Calculated properties

[ωB97M-V/SMD//B3LYP-D4 with no outer waters] [MoO3(C2H3NO2)]²⁻(aq), distorted trigonal bipyramidal, singlet, ligand bound by 1 O on N and 1 carbonyl O; ligand, in any protonation state: acetohydroxamate: Wiberg bond order from Mo to the ligand's O on N = 0.58, Wiberg bond order from Mo to the ligand's carbonyl O = 0.35, lowest Wiberg bond order from Mo to oxo = 1.42, highest Wiberg bond order from Mo to oxo = 1.44